Simulation summary

HSE06 hybrid DFT predicts that RbBiSeTe (R3m) has a calculated band gap of 1.7 eV. PET-MAD-S 1.6 (machine-learned potential) gives CS2Sc4Se (P2/m, #10) an enthalpy of formation of -1.8 eV/atom.